Calculated properties

| compound | system | theory | remark | ECN of O | mean bond distance of O to its bonded neighbours [angstrom] |
|---|---|---|---|---|---|
| Gd-doped polar orthorhombic Hf₀.₅Zr₀.₅O₂ (Pca2₁) with Gd on 6.25% of cation sites and charge-compensating vacancies on 1.56% of O sites | in-plane cell vectors of the polar phase's (001) plane scaled by -1% biaxial strain, own orientation of lowest energy, one special quasi-random Hf₁₅Zr₁₅Gd₂O₆₃ cell | r2SCAN+rVV10 | - | 3.4 | 2.133 |
| monoclinic (P21/c) HfO2 with La on 6.25% of the cation sites, Al on 6.25% of the cation sites and compensating vacancies on 3.12% of the O sites | stress-free, one quasi-random Hf28La2Al2O62 cell | r2SCAN+rVV10 | - | 3.2 | 2.111 |
| non-polar orthorhombic (Pbcn) HfO2 with Gd on 6.25% of the cation sites, Ti on 3.12% of the cation sites and compensating vacancies on 1.56% of the O sites | stress-free, one quasi-random Hf29Gd2TiO63 cell | r2SCAN+rVV10 | - | 2.8 | 2.077 |
| orthorhombic antipolar Hf₀.₅Zr₀.₅O₂ (space group No. 61, Pbca) containing titanium on 6.25% of its cation sites | in-plane cell vectors of the polar phase's (001) plane scaled by +2% biaxial strain, own orientation of lowest energy, one special quasi-random Hf₁₅Zr₁₅Ti₂O₆₄ cell | r2SCAN+rVV10 | - | 3.4 | 2.142 |
| P42/nmc tetragonal Hf₀.₅Zr₀.₅O₂, Sr on 9.38% of cation sites, compensating O vacancies on 4.69% of O sites | 0 GPa, Zr₁₅Hf₁₄Sr₃O₆₁ quasirandom supercell, single configuration | r2SCAN+rVV10 | the tetragonal cell is distorted, and is tetragonal only on average; nearer to cubic than to tetragonal | 3.4 | 2.156 |
| In/Ta-codoped ZrO₂ in the antipolar Pbca phase, 12.5 cation% In and 12.5 cation% Ta | 0 GPa, Zr₂₄In₄Ta₄O₆₄ quasirandom supercell, single configuration | r2SCAN+rVV10 | - | 3.4 | 2.134 |
| tetragonal HfO₂ in P42/nmc with Gd at 6.25% and Ce at 3.12% of the cation sites and O vacancies at 1.56% of the O sites for charge neutrality | 0 GPa, Hf₂₉Gd₂CeO₆₃ quasirandom supercell, single configuration | r2SCAN+rVV10 | - | 3.4 | 2.149 |
| P21/c Hf₀.₅Zr₀.₅O₂ with 6.25% of the cations replaced by Ga, charge-balanced by O vacancies at 1.56% site concentration | in-plane cell vectors of the polar phase's (111) plane scaled by +3% biaxial strain, own orientation of lowest energy, one special quasi-random Hf₁₅Zr₁₅Ga₂O₆₃ cell | r2SCAN+rVV10 | - | 3.3 | 2.120 |